{"compound": "In4PAsSb2", "space_group": "#121", "method": "PET-OMat-S (machine-learned potential)", "bulk modulus [GPa]": 44}
{"compound": "Hf3VC3N", "space_group": "Cm", "system": "on the lattice of Ti3VC3N", "method": "HSEsol", "density of states within about 0.2 eV of the Fermi level [states/eV per atom]": 0.145}
{"compound": "C5H6N2O4", "space_group": "#2", "method": "LC-ωPBE", "calculated band gap [eV]": 10.82}
{"compound": "CuCoIrW", "space_group": "#216", "system": "at 6 GPa", "method": "PBEsol+SOC", "density of states within about 0.2 eV of the Fermi level [states/eV per atom]": 0.638, "largest spin moment on one atom [μB]": 0.866, "largest orbital moment on one atom, in size [μB]": 0.028}
{"compound": "Ga4AuPdZr2", "space_group": "#38", "method": "WC", "density of states within about 0.2 eV of the Fermi level [states/eV per atom]": 0.505}
{"compound": "Sr2PdAl", "space_group": "R3m", "method": "DFT (LDA)", "remark": "without LO-TO splitting", "highest zone-center phonon [cm⁻¹]": 301}
{"compound": "Mg2SrP2", "space_group": "#139", "method": "DFT-r2SCAN", "volume [Å³ per atom]": 22.6}
{"compound": "hexagonal zinc monoselenide", "system": "-2.25% uniaxial strain along [1-100], other dimensions held", "method": "DFT-HSE06", "electron effective mass [electron masses]": 0.13, "measured": "unstrained ZnSe (zincblende): electron mass = 0.17 m_e (density-of-states)"}
{"compound": "PtSn2TaSe8", "space_group": "#156", "method": "revTPSS", "density of states within about 0.4 eV of the Fermi level [states/eV per atom]": 0.216}
{"compound": "Cu4AgSc", "space_group": "#216", "method": "DFT-r2SCAN", "bulk modulus [GPa]": 132}
{"compound": "BaSr2CdTe4", "space_group": "P2/m", "method": "DFT-PBEsol", "volume [Å³ per atom]": 35.7}
{"compound": "Zn2SiSe4", "space_group": "I-42d", "method": "DFT-PBEsol", "hole mass (harmonic mean over directions) [m_e]": 1.066}